Calculated properties

Formula	Case	Method	Remark	Shortest Ta-Ta distance within the cluster [Å]	Shortest distance to a surface Si atom [Å]	Net Bader charge on the cluster [e]	Net Hirshfeld spin moment on the cluster [μB]	Adhesion energy against the free cluster frozen in this shape (positive if bound) [eV]
2-atom Ta cluster on bare C54-TiSi2(001)	lowest form found, including any reaction with the surface	r2SCAN+rVV10	may include a change of the surface itself; it reacts with the surface, and a lower structure may well be missing; the thin slab distorts; the surface is metastable, as it has a lower form	2.94	2.57	1.17	0.0	15.11